Crystal	Space group	System	Method	Result
Ni4GeSi	Pmmn	+1.6% uniaxial strain along [010]	DFT (PBE)	longest Ni–neighbour distance in the first coordination sphere 2.727 Å; mean lateral strain ε_lat -0.332 %
ZrNiSi2	Pmn21	-	DFT (PBEsol)	longest Ni–neighbour distance in the first coordination sphere 2.622 Å